Calculated properties

o-hafnia [Pca21], N–N defect pair (NO–NO), charge +1, spin 1/2, on the O site with 3 Hf at a mean 2.10 Å and the O site with 3 Hf at a mean 2.10 Å, about C1 symmetry, nucleus: Hf with 6 O at 2.10 to 2.31 Å and 1 N at 2.17 Å, 3.04 Å from the atom with the most spin; PBEsol on HSE06 geometries (remark: the electron may be partly the host's own; the isotropic part lacks core polarization); ¹⁷⁷Hf Fermi contact hyperfine interaction 85.7 MHz; dipolar ¹⁷⁷Hf hyperfine coupling constant T (A∥ = a_iso + 2T) 7.55 MHz